Simulation summary

formula  symmetry  method  result
SrBeGe2S6  I4/mcm  r²SCAN  mass density 2.87 g/cc; E_hull (compound itself excluded from the hull) 309 meV atom⁻¹; cohesive energy of the solid 3.80 eV/atom
Ni3Bi2S2  #199  r²SCAN  E_hull (compound itself excluded from the hull) -11 meV atom⁻¹; N(E_F) 0.24 per eV per atom
LiBaBr2Cl  #63  r²SCAN  volume 28.0 A^3/atom
FeScO2(OH)2  #43  r²SCAN  volume 8.9 A^3/atom
CsZn2InTe4  P2  HSE06  calculated direct gap E_g^dir 1.74 eV
LiCd2InTe4  #121  DD-r2SCANH with spin-orbit coupling  DD-r²SCANH direct–fundamental gap difference E_g,dir − E_g 0.00 eV
CaCd2P2  #164  PBEsol  magnetic moment 0.00 μB per atom
Na2MgSi  #194  HSE06  calculated band-gap energy 0.38 eV